Simulation summary

- interstitial H near the interface of GeO2 on Ge(111), 2.2 Å into the amorphous GeO2 from interface 1, bonded to 1 O at charge +1, bonded to 1 O at charge -1: HSE06 (remark: one site in one model; one charge is only metastable; the H stays a proton, with its electrons on the stack's own atoms; this method missed its lab check) vertical (Franck–Condon) transition level from charge state 0 to +1, above E_V of Ge 0.16 eV, Franck-Condon shift in the final state of the 0 → +1 charge transition 0.62 eV, ΔQ (+1/0) 11.4 amu^½ Å